amorphous Al2O3 with 7.2 OH per nm², surface Al atom (bonded to 4 O, and to O of the adsorbate; 1.5 Å below the adsorbate-free surface's top heavy atom) beside reacted HCHO (turned into CH3O2 (with OH from the slab, on Al)), coverage 0.90 per nm² by r2SCAN+rVV10 (remark: one small patch, and a learned potential made the glass; the surface is metastable, as it has a lower form; other products may be lower) -> smallest bond length d(Al–O) 1.78 angstrom, maximum Al–O bond length 2.15 angstrom, surface–adsorbate Al–O bond length 1.74 angstrom